Calculated properties

We ran PBE0-D3(BJ)//ωB97X-D3(BJ) on the gas-phase dissociative ionization e⁻ + BMe2(NC4H8) → BMe2 + NC4H8⁺ (rearranged) + 2 e⁻ (ligand: pyrrolidino) (remark: not checked against measurements) and found that its thermochemical threshold at 0 K is 10.41 eV.
When the gas-phase electron-impact dissociative ionization SiH(NiPr2) + e⁻ → NiPr2⁺ (rearranged) + SiH + 2e⁻ is calculated with CCSD(T)//ωB97X-D3(BJ) (remark: not checked against measurements), the thermochemical threshold at 0 K is 8.74 eV.